Calculated properties

Crystal  Space group  Method  Result
monoclinic Cs$_{3}$RbAu$_{2}$HCl  Pm  HISS  mean atomic volume 42.8 A^3/atom
Hf6TeSe3  Amm2  r²SCAN+D3(BJ)  electronic density of states near the Fermi level (within about 0.2 eV) 0.319 states/eV per atom
trigonal BaSrZn$_{2}$O$_{2}$S$_{2}$  P3m1  PBEsol  ε$_{s}$ 11.5
tetragonal CsSn$_{2}$F$_{5}$  I4/mmm  r²SCAN  min. optical phonon freq. at Γ (imag. as negative) -166.8 cm^-1; mean electronic dielectric constant ε$_{∞}$ 3.425; polarization-averaged long-wavelength refractive index 1.851; birefringence (n$_{e}$ − n$_{o}$) -0.126